First-principles data

Q: What does DFT-r2SCAN give for a vacancy of Hf in HfZrO4 [Pc] (net spin 1 μB at charge -3 and 0 μB at charge -4) (remark: one charge is never the lowest (negative U); such values missed their lab check)?
A: The relaxation energy in charge state -3, from the equilibrium geometry of charge state -4 is 0.79 eV, the HR factor, q = -3, starting at the q = -4 geometry is 21, the effective phonon energy ħΩ in charge state -3, along the -3/-4 configuration coordinate is 29 meV, the relaxation energy in charge state -4, from the equilibrium geometry of charge state -3 is 1.56 eV, the HR factor, q = -4, starting at the q = -3 geometry is 43 and the effective phonon energy ħΩ in charge state -4, along the -3/-4 configuration coordinate is 32 meV.

Q: What does harmonic transition-state theory on rev-vdW-DF2 give for dissociation of adsorbed SiH<sub>3</sub>Cl into SiH<sub>3</sub>* and Cl* on Si-terminated TaSi<sub>2</sub>(10-12) bearing 7.9 CH<sub>3</sub> per nm² (A = 1.53 nm²) (remark: this method missed its lab check on clean surfaces' barriers; the layer has a lower arrangement that the search missed; the barrier may be far too high, as the path may not begin at the reactant's lowest pose; the saddle has no imaginary mode on a rigid slab; the surface itself rearranges; further bonds break past the saddle)?
A: The log10 of the unblocked reaction probability per gas-surface encounter at 300 °C (no blocking by the layer) is -9.3.

Q: What does r²SCAN-D4/SMD//B3LYP-D4 give for the reaction of Ga(NH<sub>2</sub>)<sub>2</sub>(NH<sub>3</sub>)(NHGa(NH<sub>2</sub>)<sub>2</sub>(NH<sub>3</sub>)) with H<sub>2</sub>O<sub>2</sub> in water to yield Ga(NH<sub>2</sub>)<sub>2</sub>(NH<sub>3</sub>)(OOH) and Ga(NH<sub>2</sub>)<sub>3</sub>(NH<sub>3</sub>) (1 M undissociated species in pure water, implicit solvent only) (remark: checked against only a few measurements)?
A: The ΔG at 25 °C is -21.7 kJ mol⁻¹.

Q: What does PBEsol ΔSCF on r²SCAN+rVV10 geometries give for an O atom (bonded to C and Al, and to Hf of the surface) of intact adsorbed AlMe2(OiPr) on fluorinated monoclinic HfO<sub>2</sub>(-111) surface (18.3 F/nm²) (adsorbed at a surface density of 0.76 × 10¹⁴ per cm²) (remark: its lab check passed, but had no case like this; the surface is metastable, as it has a lower form; a bond of the surface opens)?
A: The O 1s BE (vs. E<sub>vac</sub> of the adsorbate-free surface, one-point calibration to experiment) is 539.23 eV and the oxygen 1s core-electron binding energy shift (ΔCEBE) from the same level in the substrate is 1.40 eV.

Task: estimate the r²SCAN on PBEsol geometries result for disorder due to antisite defects in trigonal Cu<sub>2</sub>Al<sub>3</sub> [P-3m1] (chemical long-range order 0.00 on a scale from 0 for random to 1 for ordered) (remark: the lattice partly rebuilt itself on relaxing; a cell changed shape, which a film might not allow; not fully relaxed).
Answer: rough proportion of the projected density of states (PDOS) at the Fermi energy due to aluminum 37 % and rough proportion of the projected density of states (PDOS) at the Fermi energy due to copper 63 %

Task: estimate the LAK on r²SCAN geometries result for an O atom (bonded to 1 Ga and 2 Zn; to 1 In, 1 Ga and 1 Zn without the defect; 2.45 Å from the defect) at an O vacancy (charge 0; the missing O was bonded to 1 In and 2 Zn; nearest metals Zn at 1.9 Å, Zn at 2.0 Å, Ga at 2.7 Å, In at 2.7 Å and Zn at 3.5 Å) in amorphous mixed oxide of indium, gallium and zinc in the atomic proportions 1:1:2 (remark: such values missed their lab check; a learned potential made the glass).
Answer: C_Q (e²qQ/h) of ¹⁷O 5.31 MHz

Q: What does transition-state theory on r²SCAN+rVV10 give for one triplet O2 molecule in Ta<sub>2</sub>O<sub>5</sub> (amorphous) (at one cell's bottleneck, in a ring of 6 Ta and 6 O atoms, centred 1.72 Å from the nearest atom of the undisturbed glass, closest contact O to O 2.51 Å) (remark: not checked against measurements; a learned potential made the glass; the search can miss sites where the gas takes an electron or reacts; uncertain by an order of magnitude or more; a real film may be far more permeable)?
A: The log₁₀[P/(mol m⁻¹ s⁻¹ Pa⁻¹)] (that cell, dilute gas, 25 °C) is -29.0, the log₁₀[P/(mol m⁻¹ s⁻¹ Pa⁻¹)] (that cell, dilute gas, 200 °C) is -24.0 and the log₁₀[P/(mol m⁻¹ s⁻¹ Pa⁻¹)] (that cell, dilute gas, 400 °C) is -21.4.

Q: What does binary-encounter-Bethe (BEB) theory on Hartree-Fock orbitals with an ωB97M-V threshold give for gaseous As(SiH3) (name: (silyl)arsenic) (remark: this method missed its lab check)?
A: The peak electron-impact total ionization cross section (TICS) is 8.89 Å².

Q: What does harmonic transition-state theory on r²SCAN+rVV10//rev-vdW-DF2 give for the reaction CHCHCHC* → CCHCHC* + H* on Pt(111) (remark: the same calculation in rev-vdW-DF2 missed its lab check on barriers)?
A: The log10 of the rate constant of the forward reaction in s⁻¹ at 200 °C is 10.9, the log10 of the rate constant of the forward reaction in s⁻¹ at 300 °C is 11.3, the log10 of the rate constant of the forward reaction in s⁻¹ at 400 °C is 11.5 and the lg(k<sub>rev</sub>/s⁻¹) at 300 °C, site-normalised, unit coverages is 6.8.

Task: estimate the rev-vdW-DF2 result for an atomic I adsorbate on the Si termination of NbSi<sub>2</sub>(10-12) after preadsorption of Cl to an areal density of 9.1 atoms/nm² (A = 1.53 nm²) (remark: this method missed its lab check on clean surfaces; the surface itself rearranges; the layer rearranges into a higher form than its reference, and a lower one may exist; the layer has a lower arrangement that the search missed; the search may have missed a lower arrangement of the layer; may include a further rebuilding of the surface).
Answer: E<sub>ad</sub> (negative = bound) -1.74 eV and change in adsorption energy relative to the clean surface (positive = weaker binding) 1.07 eV

Q: What does DFT-r2SCAN give for a Ga atom (bonded to 5 O; 3.51 Å from the defect) at an O vacancy (charge +2; the missing O was bonded to 3 Ga; nearest metals Ga at 2.0 Å, Ga at 2.5 Å, Ga at 3.1 Å, Ga at 3.5 Å and Ga at 3.5 Å) in a-GaZnO (Ga:Zn = 2:1) (remark: not checked against measurements; a learned potential made the glass; without the cell's charged background, about 0.2 eV higher per unit of positive charge; with the core hole its sign may differ)?
A: The initial-state Ga 1s core-level shift (CLS) from the mean Ga binding energy in the defect-free film is -0.17 eV and the Ga 1s binding energy shift in the initial-state approximation, relative to the same atom without the defect is 0.21 eV.

Q: What does r²SCAN+rVV10 with HSE06 band edges + a hydrogenic model with r²SCAN's band mass give for an Er-for-Pb substitution in galena (PbS) [Fm-3m] (at the chemical-potential limit giving the lowest formation energy, Δμ(Er) = -3.95 eV, Δμ(Pb) = 0 eV (elemental references)) (remark: the guest's 4f shell is frozen; not checked against measurements)?
A: The energy of formation for net charge 0 with the electron chemical potential at the VBM is 0.20 eV.